PET-OMAD-S (machine-learned potential) run on scandium hafnium indium carbide Sc₂HfInC (P4/mmm, No. 123) finished: shear modulus (Hill average) = 85.00 GPa, Young's modulus (Hill average) = 203.7 GPa, elastic constant C11 = 228.3 GPa, elastic constant C12 = 43.18 GPa, elastic constant C13 = 47.54 GPa, elastic constant C33 = 284.6 GPa
PET-OMat-S (machine-learned potential) run on intermetallic Eu₄PtPd (C2/m, No. 12) finished: shear modulus (Hill average) = 8.51 GPa, Young's modulus (Hill average) = 22.12 GPa, Poisson's ratio (Hill average) = 0.300, longitudinal speed of sound in a polycrystal = 2.037 km/s, transverse speed of sound in a polycrystal = 1.089 km/s, elastic Debye temperature = 110.6 K